First-principles data

r2SCAN molecular dynamics predicts that the recoil ejection of CuCl from the surface of Cu(100), with half a layer of Cl in fourfold hollows (c(2×2)) (kick along the outward normal to the group CuCl as a whole with ligands that it shared with its neighbours, which has 8 Cu-Cu, 1 Cu-Cl and 3 Cl-Cu bonds to the surface and whose Cu lies 1.66 Å below the highest atom, 1.01 nm² cell at 0 K) (remark: not checked against measurements) has an estimated outward kinetic energy E_k retained by CuCl after ejection by a recoil of 6.222 eV of 0.22 eV, an estimated outward kinetic energy E_k retained by CuCl after ejection by a recoil of 6.273 eV of 0.37 eV and an estimated outward kinetic energy E_k retained by CuCl after ejection by a recoil of 6.669 eV of 1.18 eV.